Calculated properties

CoGe4Mo (Pmc2_1, #26), point defect Mo_{i}^{0}, 24-atom cell; DFT-LDA; density of states within about 0.4 eV of the Fermi energy: 0.432 states/eV per atom
GaMo6Pt (Pm-3, #200), point defect V_{Mo}^{0}, 32-atom cell; optB88-vdW; density of states within about 0.4 eV of the Fermi energy: 0.798 states/eV per atom
NbTaW2 (P4/mmm, #123), point defect Zr_{Nb}, 1 in 8; r2SCAN meta-GGA; density of states within about 0.4 eV of the Fermi energy: 0.790 states/eV per atom
Cu3Ni2Ti (R3m, #160); OFR2; density of states within about 0.4 eV of the Fermi energy: 0.654 states/eV per atom; ΔH_mix relative to TiCu5 (F-43m) and TiNi5 (F-43m): 11.70 meV per atom